First-principles data

According to DD-RSH-CAM, the point defect Ca_Ta in ferroelectric TaLiO₃ (space group R3c) has a transition level (2-/+) above Ev of 2.41 eV, a transition level (2-/+) below Ec of 4.13 eV, a triple acceptor level (3-/2-) above Ev of 2.44 eV and a triple acceptor level (3-/2-) below Ec of 4.10 eV.